{"compound": "BaSBr", "space_group": "Immm, No. 71", "method": "PET-OMAD-S+D3(BJ) (machine-learned potential)", "G_VRH [GPa]": 6.57, "aggregate Young's modulus Y (VRH) [GPa]": 18.29, "Poisson's ratio (Hill)": 0.392, "isotropic aggregate VP [km s⁻¹]": 2.947, "isotropic aggregate VS [km s⁻¹]": 1.243, "θD^el [K]": 131.2}
{"compound": "Ni2Mo3", "space_group": "C2/m, No. 12", "method": "EAM (force field)", "G_VRH [GPa]": 76.07, "aggregate Young's modulus Y (VRH) [GPa]": 196.6, "Poisson's ratio (Hill)": 0.292, "isotropic aggregate VP [km s⁻¹]": 5.246, "isotropic aggregate VS [km s⁻¹]": 2.844, "θD^el [K]": 389.2}